| Compound | Symmetry | Case | Theory | Remark | Result |
|---|---|---|---|---|---|
| c-boron nitride | - | silicon interstitial migration, path: the lowest for long-range travel, charge +2 | HSE | a rival form or path lies close; not checked against measurements | migration volume (positive if pressure raises the barrier) -1.6 Å³; slope of the migration barrier with tensile biaxial strain in the (001) plane (minimum over orientations) 7 meV/%; slope of the migration barrier with tensile biaxial strain in the (001) plane (maximum over orientations) 157 meV/%; slope of the migration barrier with tensile strain under uniaxial stress along [110] (minimum over orientations) -103 meV/%; slope of the migration barrier with tensile strain under uniaxial stress along [110] (maximum over orientations) 174 meV/% |
| wurtzite beryllium oxide | - | migration of the F_O–V_O pair, path: the lowest for long-range travel within one plane, charge +1 | HSE | a rival form or path lies close; not checked against measurements | migration volume (positive if pressure raises the barrier) 4.3 Å³; slope of the migration barrier with tensile biaxial strain in the (001) plane -115 meV/%; slope of the migration barrier with tensile strain under uniaxial stress along [100] (minimum over orientations) -63 meV/%; slope of the migration barrier with tensile strain under uniaxial stress along [100] (maximum over orientations) -3 meV/% |
| cubic carbon (C) | Fd-3m | vanadium interstitial migration, path: the lowest for long-range travel, charge +1 | GGA-PBEsol | the same calculation in r2SCAN missed its lab check | migration volume (positive if pressure raises the barrier) 0.5 Å³; slope of the migration barrier with tensile biaxial strain in the (001) plane -25 meV/%; slope of the migration barrier with tensile strain under uniaxial stress along [110] (minimum over orientations) -239 meV/%; slope of the migration barrier with tensile strain under uniaxial stress along [110] (maximum over orientations) 215 meV/% |
| tetragonal germanium dioxide | - | bromine interstitial migration, path: the lowest for long-range travel, charge -1 | r²SCAN | a rival form or path lies close; not checked against measurements | migration volume (positive if pressure raises the barrier) 0.8 Å³; slope of the migration barrier with tensile biaxial strain in the (001) plane -144 meV/%; slope of the migration barrier with tensile strain under uniaxial stress along [100] (minimum over orientations) -48 meV/%; slope of the migration barrier with tensile strain under uniaxial stress along [100] (maximum over orientations) -29 meV/% |
| zinc-blende ZnS | F-43m | boron interstitial migration, path: the lowest for long-range travel, charge -1 | HSE | a rival form or path lies close; not checked against measurements | migration volume (positive if pressure raises the barrier) -1.1 Å³; slope of the migration barrier with tensile biaxial strain in the (001) plane (minimum over orientations) -82 meV/%; slope of the migration barrier with tensile biaxial strain in the (001) plane (maximum over orientations) 115 meV/%; slope of the migration barrier with tensile strain under uniaxial stress along [110] (minimum over orientations) -76 meV/%; slope of the migration barrier with tensile strain under uniaxial stress along [110] (maximum over orientations) 78 meV/% |
| Si2N2O | Cmc21 | Ni migration by the interstitial mechanism, path: the lowest for long-range travel along one line, charge +1 | HSE | a rival form or path lies close; not checked against measurements | migration volume (positive if pressure raises the barrier) 3.6 Å³ |
| rhombohedral lanthanum aluminate | R-3c | calcium interstitial migration, path: the lowest for long-range travel along one line, charge +2 | r²SCAN | rough, as the host's stress is far from linear; a rival form or path lies close; an unconfirmed saddle; not checked against measurements | migration volume (positive if pressure raises the barrier) 3.4 Å³; slope of the migration barrier with tensile biaxial strain in the (001) plane -260 meV/%; slope of the migration barrier with tensile strain under uniaxial stress along [100] (minimum over orientations) -279 meV/%; slope of the migration barrier with tensile strain under uniaxial stress along [100] (maximum over orientations) 83 meV/% |
| face-centered cubic gold | - | migration of the In_Au–V_Au pair, path: the lowest for long-range travel | r²SCAN | a rival form or path lies close; the same calculation in PBEsol missed its lab check | migration volume (positive if pressure raises the barrier) 2.9 Å³; slope of the migration barrier with tensile biaxial strain in the (111) plane (minimum over orientations) -18 meV/%; slope of the migration barrier with tensile biaxial strain in the (111) plane (maximum over orientations) -11 meV/%; slope of the migration barrier with tensile strain under uniaxial stress along [100] (minimum over orientations) -46 meV/%; slope of the migration barrier with tensile strain under uniaxial stress along [100] (maximum over orientations) 22 meV/% |
| CaF2 | Fm-3m | O migration by the interstitial mechanism, path: the lowest for long-range travel, charge 0 | HSE | a rival form or path lies close; not checked against measurements | migration volume (positive if pressure raises the barrier) 5.9 Å³; slope of the migration barrier with tensile biaxial strain in the (001) plane (minimum over orientations) -58 meV/%; slope of the migration barrier with tensile biaxial strain in the (001) plane (maximum over orientations) -21 meV/%; slope of the migration barrier with tensile strain under uniaxial stress along [110] (minimum over orientations) -36 meV/%; slope of the migration barrier with tensile strain under uniaxial stress along [110] (maximum over orientations) 25 meV/% |
| zinc-blende gallium arsenide | F-43m | molybdenum interstitial migration, path: the lowest for long-range travel, charge 0 | r²SCAN | a change of spin could lower the barrier; this method missed its lab check | migration volume (positive if pressure raises the barrier) 18.8 Å³; slope of the migration barrier with tensile biaxial strain in the (001) plane (minimum over orientations) -115 meV/%; slope of the migration barrier with tensile biaxial strain in the (001) plane (maximum over orientations) -62 meV/%; slope of the migration barrier with tensile strain under uniaxial stress along [110] (minimum over orientations) -71 meV/%; slope of the migration barrier with tensile strain under uniaxial stress along [110] (maximum over orientations) -5 meV/% |
| hexagonal lanthanum oxide | P-3m1 | palladium interstitial migration, path: the lowest for long-range travel within one plane, charge +2 | HSE | a rival form or path lies close; not checked against measurements | migration volume (positive if pressure raises the barrier) 7.0 Å³; slope of the migration barrier with tensile biaxial strain in the (001) plane 63 meV/%; slope of the migration barrier with tensile strain under uniaxial stress along [100] (minimum over orientations) -20 meV/%; slope of the migration barrier with tensile strain under uniaxial stress along [100] (maximum over orientations) 49 meV/% |
| cubic Y2O3 | Ia-3 | Fe migration by the interstitial mechanism, path: the lowest for long-range travel, charge 0 | GGA-PBEsol | a rival form or path lies close; not checked against measurements | migration volume (positive if pressure raises the barrier) 2.3 Å³ |